DFT results

Calculations on the point defect V_Se^{×} (site 2 of 5) in Ga6Se5S (P3m1) (36 atoms per supercell, pure elements as reference) with r²SCAN+D3(BJ) yield a formation energy of 3.18 eV. With DFT-HSE06, we obtain for the point defect As_O (4-fold site) in CaTiO3 (calcium titanium trioxide) (Imma) (substitution level 1/24) a substitution energy of 8.59 eV.